{"formula": "LaPt3S4", "sg": "Pm-3n", "xc": "r²SCAN", "mean Bader basin volume V_Bader of La [Å3]": 18.8, "mean Bader basin volume V_Bader of Pt [Å3]": 20.4, "mean Bader basin volume V_Bader of S [Å3]": 18.1}
{"formula": "CsSrTmBr₆", "sg": "P312", "xc": "r2SCAN+rVV10 shifted to the HSE06 gap", "RI (long-wavelength limit)": 1.68, "electronic contribution to the dielectric constant": 2.84, "index of refraction at 589 nm": 1.71, "long-wavelength birefringence": 0.007, "589 nm birefringence": 0.008, "Abbe coefficient": 34}